formula; space group; case; method; remark; result
Ag4ZnCdGe2Se6Te2; Pm, No. 6; -; SCAN+rVV10; doubtful: it includes the strain energy of another functional's geometry; ΔEf -0.21 eV per atom
Y3Pd2Sn3(10-10) slab; P-62m, No. 189; slab thickness = 19.6 Å; HSE06 hybrid DFT; -; calculated VBM–CBM gap 0.00 eV
V4In2CN; P-3m1, No. 164; -; r2SCAN meta-GGA; -; "lattice parameter a 3.007 angstrom; c lattice constant 13.41 angstrom"
Cd8Hg2Te3SSe6; Pm, No. 6; -; PET-OMAD-S+D3(BJ) (machine-learned potential); -; bulk elastic modulus 52 GPa
Al3N2As; P3m1, No. 156; Va_Al^{0} (site 6 of 6), 36-atom supercell, elemental reference states; rev-vdW-DF2; doubtful: it includes the strain energy of another functional's geometry; E_form 1.41 eV
Ga4AlN3P2; C2, No. 5; -; r2SCAN0; -; "calculated largest eigenvalue gap in the neighborhood of the Fermi level 3.406 eV; calculated HOMO-LUMO gap 3.406 eV"
HfZrTiS3Se3; R3, No. 146; -; MS2; doubtful: it includes the strain energy of another functional's geometry; ΔEf -1.46 eV per atom
Cu2HgSiS2Se2; Fmm2; -; rMS-RPBEl; -; directionally averaged hole effective mass (harmonic mean) 0.359 m_e
In5Ga3Se6S2; P3m1, No. 156; Br_Se (site 2 of 6), Br doping level: 4.17%; r2SCAN+D3(BJ); doubtful; calculated largest eigenvalue gap in the neighborhood of the Fermi level 0.791 eV
HgZn3STe3; P3m1, No. 156; -; Stillinger-Weber (force field); -; cell volume per atom 27.1 Å3/atom
YAgS2; P3m1, No. 156; -; SevenNet-0+D3(BJ) (machine-learned potential); -; "elastic stiffness c11 96.85 GPa; elastic stiffness c12 52.88 GPa; elastic stiffness c13 48.72 GPa; elastic stiffness c33 95.47 GPa; elastic stiffness c44 -1.55 GPa"
Sc3AsSe; P21/m; -; GGA-PBEsol; -; electronic density of states near the Fermi level (within about 0.4 eV) 0.757 states/eV per atom
Pt2Pd3Cu; P4/mmm, No. 123; -; PET-MAD-S 1.6 (machine-learned potential); -; "shear modulus (VRH average) 53.01 GPa; modulus of elasticity (Hill average) 145.2 GPa; elastic stiffness c11 276.2 GPa; elastic stiffness c12 125.6 GPa; elastic stiffness c13 160.7 GPa; elastic stiffness c33 227.4 GPa"
TaP; I41md; As substituting for P, 1 in 18; GGA-PBEsol; -; substitution energy E_sub 0.93 eV
La4InGa2(10-11) slab; R-3m, No. 166; slab thickness = 8.9 Å; r2SCAN meta-GGA; -; work function Φ 2.84 eV
K2PdS2; Cmc21, No. 36; -; r2SCAN+SOC; doubtful; directionally averaged hole effective mass (harmonic mean) 1.539 m_e